| Formula | System | Method | Remark | Energy of reactive adsorption from the gas phase, negative for exothermic adsorption [eV] |
|---|---|---|---|---|
| HF adsorbed on bare Si(111), with adatoms and rest atoms (2×2) | coverage 0.65 per nm², reacted: split into F (on Si) and H (on Si), 1 F-H bond opened | HSE06-D3//r2SCAN+rVV10 | the same calculation in r2SCAN+rVV10 missed its lab check; other products may be lower | -2.61 |